DFT results

Calculations on the reaction MoCl5* → MoCl4* + Cl* on Mo(321) precovered with 5.4 Si per nm² (1.11 nm² cell) with rev-vdW-DF2 yield a Mo-Cl distance in the transition state (breaking bond) of 2.91 Å, a magnitude of the transition state's imaginary frequency (rigid slab) of 28 cm-1, a net Bader charge on the adsorbate in the transition state of -1.60 e and a zero-point correction to the forward barrier of -0.01 eV.